amorphous SiO2 surface with 4.1 fluorine atoms per square nanometer, etch step (*O)2SiF2 + HCl(g) → (*O)SiClF2 + *OH (HCl breaking the Si-O back bond), at the Si that starts bonded to F at 1.56, F at 1.58, O at 1.60 and O at 1.61 Å, whose 1.61 Å bond breaks, 1.45 nm² cell by r²SCAN+rVV10 (remark: one patch of a glass that a learned potential made; one site of one small amorphous model; the surface is metastable, as it has a lower form; charges from the smooth valence density) → q_Bader(TS) summed over the atoms from the gas -0.02 e, Σq_Bader (gas-derived atoms, products adsorbed) -0.05 e